Computed values

WS₂ (space group #194) (biaxial ε∥ = +1.2%, (0001) plane) was studied in rSCAN, where its calculated Eg equals 1.0 eV. As measured, unstrained WS2 (2H, P63/mmc) has a band gap of 1.35 eV (single crystal, 300 K, indirect, optical absorption).